TiPtSi2 [Pmmm] by r2SCAN -> density of electronic states g(E) within roughly 0.2 eV on either side of the Fermi level 0.514 states/eV per atom, mean magnitude of the group velocity on the Fermi surface 4.934 10⁵ m/s
Nb₂PdS₆ [C2/m, monoclinic], [010] axis strained by +2%, remaining dimensions unchanged by rVV10 -> density of electronic states g(E) within roughly 0.2 eV on either side of the Fermi level 0.140 states/eV per atom, strain energy 3.820 meV atom⁻¹, tension-positive uniaxial stress 3.111 GPa
HgPbSe₂ [Amm2, orthorhombic], 4 GPa by HSE06 -> density of electronic states g(E) within roughly 0.2 eV on either side of the Fermi level 0.156 states/eV per atom, mean magnitude of the group velocity on the Fermi surface 6.358 10⁵ m/s
Ti₂GeAs₃ [P4̄m2, tetragonal] by r²SCAN+rVV10 -> density of electronic states g(E) within roughly 0.2 eV on either side of the Fermi level 0.325 states/eV per atom
Ti₂ScN₃ [P3̄m1, trigonal], fixed ScHf₂N₃ cell by HSE03 -> density of electronic states g(E) within roughly 0.2 eV on either side of the Fermi level 0.300 states/eV per atom
BaCaMg4Bi4 [Cmmm] by PBEsol -> density of electronic states g(E) within roughly 0.2 eV on either side of the Fermi level 0.066 states/eV per atom
Ga₃HgIr₄ [P4/mmm, tetragonal] by SCAN -> density of electronic states g(E) within roughly 0.2 eV on either side of the Fermi level 0.371 states/eV per atom
Ta₂SnKO₆ [Fm3̄m, cubic] by r2SCAN -> density of electronic states g(E) within roughly 0.2 eV on either side of the Fermi level 0.271 states/eV per atom, G_VRH 86.32 GPa, polycrystalline Young's modulus (Hill) 227.6 GPa, elastic stiffness coefficient c11 416.6 GPa, elastic stiffness coefficient c12 105.2 GPa, elastic stiffness coefficient c44 56.87 GPa
Cr₃Ge [Pm3̄n, cubic], under uniaxial strain of +0.5% in the [111] direction by mBEEF -> density of electronic states g(E) within roughly 0.2 eV on either side of the Fermi level 0.703 states/eV per atom, strain energy 0.263 meV atom⁻¹, tension-positive uniaxial stress 1.643 GPa
Pd₃PtMg₂ [Cmmm, orthorhombic], +1.5% isotropic strain within the (001) plane by r²SCAN+SOC -> density of electronic states g(E) within roughly 0.2 eV on either side of the Fermi level 0.411 states/eV per atom, strain energy 2.155 meV atom⁻¹, mean in-plane stress (negative in compression) 1.450 GPa
Cr₂Y₂B₃ [C2/m, monoclinic] by HSE06 -> density of electronic states g(E) within roughly 0.2 eV on either side of the Fermi level 0.388 states/eV per atom
PdGdGe [P6̄2m, hexagonal] by LDA+U -> density of electronic states g(E) within roughly 0.2 eV on either side of the Fermi level 0.306 states/eV per atom, spin polarization around the Fermi energy 7.14 %, largest local magnetic moment (spin contribution) 6.922 Bohr magnetons